Calculated properties

amorphous In-Ga-Zn oxide (In:Ga:Zn = 3:1:2), O atom (neighbours Ga at 1.90 Å (which has 4 O), Zn at 2.03 Å (4 O), Zn at 2.05 Å (4 O), In at 2.32 Å (5 O)), defect-free, quenched sample 3, 1 eV broadening, energy scale calibrated to ZnO's measured peak; r²SCAN with half a core hole (remark: such values missed their lab check; a learned potential made the glass); O K-edge onset energy (σ = 0.25 Mb) 532.32 eV; normalized first moment of the O K-edge XAS spectrum over 528–548 eV 538.44 eV; O K-edge NEXAFS peak position (1st of 2) 534.2 eV; O K-edge XAS peak position (peak 2 of 2) 537.0 eV
clean InN (11-20) facet, reaction Sc (adatom) + In (top layer) → Sc (top layer) + In (adatom) (incorporation of an adatom), lateral cell area of 1.40 nm²; RPBE//r²SCAN+rVV10 (remark: not checked against measurements); E_inc (negative = favorable) -3.37 eV
elemental silicon in Fd-3m, ordered alloy with As substituting for 1 of 8 Si atoms, cell formula Si7As, SG P-43m, charge 0, shear plane (111), shear direction [11-2], other σ_ij = 0; DFT (r2SCAN); τ_true(γ = 1.4%) 0.43 GPa; τ_true(γ = 3.5%) 0.90 GPa; τ_true(γ = 7%) 1.47 GPa; τ_true(γ = 10.5%) 2.05 GPa; τ_true(γ = 14%) 2.65 GPa; τ_true(γ = 17.5%) 3.49 GPa
[Ta(C3H4O3)(OH)3(H2O)] in water, distorted octahedral, singlet, ligand bound by 1 alcohol O and 1 carboxyl O; ligand, in any protonation state: L-lactate; ωB97M-V/SMD//B3LYP-D4 with no outer waters; Wiberg bond order from Ta to the ligand's alcohol O 0.87; Ta–O(carboxyl) Wiberg bond index 0.48; lowest Ta–hydroxide bond order (Wiberg) 0.91; max. WBI(Ta–OH) 0.96; Wiberg index of the tantalum–water bond 0.28
amorphous Si3N4 surface with 4.3 NH2 nm⁻² and 4.3 NH nm⁻², reaction [C2H3O2]* + RuCp2 → C5H5* + [C2H3O2]Ru(C5H5) (RuCp2 = bis(cyclopentadienyl)ruthenium) at a full inhibitor layer of acetic acid (bound by AcOH + NH2* → C2H3O2* + NH3; 4.3 per nm²), less one molecule per cell,, slab cell with a surface area of 1.16 nm²; ωB97M-V//r²SCAN+rVV10 (remark: not checked against measurements; from a constrained structure, not a true saddle; its edge-sharing tetrahedra may be unusually reactive; one patch of a glass that a learned potential made; the slab has a lower form); apparent barrier (transition state vs. separated reactants) 4.09 eV; E_a from the adsorbed state 5.08 eV
gas-phase dissociative ionization e⁻ + VCl3(NMe2) → VCl2(NMe2)⁺ + Cl + 2 e⁻; B2GP-PLYP-D3(BJ)//ωB97X-D3(BJ) (remark: not checked against measurements; spin-contaminated); thermodynamic threshold energy at 0 K 11.18 eV
rutile-type TiO2 with 6 Zr substituted for Ti per 8 formula units, one SQS supercell relaxed to zero stress, Cm symmetry, parent rutile axes, a ≤ b; r²SCAN+rVV10 (remark: not checked against measurements; the cell is polar, so this may be a frozen ferroelectric's response; undoped rutile TiO2 comes out much too soft; includes local shifts around the defects); formal-charge ionic polarization 8.1 μC cm⁻²
native oxide of molybdenum, modeled as amorphous MoO3 with 4.1 OH per nm², reaction O-H* + Ru(dmpd)2 → O-Ru(dmpd)* + Hdmpd (Ru(dmpd)2 = bis(2,4-dimethylpentadienyl)ruthenium), slab cell with a surface area of 1.46 nm²; optB88-vdW//r²SCAN+rVV10 (remark: not checked against measurements; one patch of a glass that a learned potential made); ΔE_r for non-interacting reactants going to non-interacting products -0.47 eV
SiH2 adsorbed on the clean Ir(111) surface, coverage 0.98 per nm², reacted: split into SiH (on Ir) and H (on Ir), 1 Si-H bond opened; rev-vdW-DF2; min. d(Si–Ir), adsorbate Si to surface Ir 2.32 Å
InGaZnO4 in the amorphous state, Ga atom (bonded to 5 O; 3.94 Å from the defect) at an O vacancy holding one H (charge +1; as H on metal; the missing O was bonded to 2 In and 1 Ga; nearest metals Ga at 1.9 Å, In at 2.1 Å, In at 2.7 Å, In at 3.5 Å and In at 3.6 Å); DFT (r2SCAN) (remark: such values missed their lab check; a learned potential made the glass); gallium-71 quadrupolar coupling C_Q -13.5 MHz; asymmetry η_Q of the quadrupole coupling tensor 0.79
the gas-phase dissociation FeCl(CO)3⁻ → Fe(CO)3 + Cl⁻; ωB97M-V//ωB97X-D3(BJ) (remark: not checked against measurements); 0 K dissociation energy 2.56 eV
Mo-site Sc in free-standing 2H-MoSe2 single layer; hybrid DFT (HSE06) (remark: such sites, shapes and spins missed their lab check); shortest Sc–Se interatomic distance at charge +1 2.61 Å; Bader charge on Sc (q = +1) 1.69 e; shortest Sc–Se interatomic distance at charge 0 2.63 Å; Bader charge on Sc (q = 0) 1.68 e; shortest Sc–Se interatomic distance at charge -1 2.61 Å; Bader charge on Sc (q = -1) 1.67 e
CH3CH2CH3* dissociation to CH3CH2CH2* + H* at the (111) surface of nickel; rev-vdW-DF2 (remark: not checked against measurements); reaction energy with each species adsorbed separately 0.08 eV
Mg2Rh in I4/mmm; PBEsol + Boltzmann transport (remark: the same calculation in r2SCAN missed its lab check); electrical resistivity due to phonon scattering at 295 K, current along a 6.85 μΩ·cm; phonon-limited electrical resistivity along c at 295 K 5.06 μΩ·cm; orientationally averaged phonon-limited resistivity at 295 K 6.13 μΩ·cm
wolfram in Im-3m, S(i) defect; PBEsol + defect scattering theory (remark: spin-orbit coupling would change it); residual resistivity increase per at.% of defects, dilute limit 15.2 μΩ cm per at.%
Co at the coincidence interface of Rh(111) with cubic (3C) SiC(111) terminated by Si, 1 solute per 0.75 nm², 4:3 surface unit cell match, twist angle 30°, SiC strain 0.7% and 0.7%; DFT (r2SCAN) (remark: not checked against measurements; an idealized interface, with no sites tried inside the SiC; may not be fully relaxed; the conductor would break within itself first; includes a transfer of charge that parted faces wouldn't have); surface segregation energy, substitutional solute in bulk Rh to the SiC fracture surface, negative if bound 0.36 eV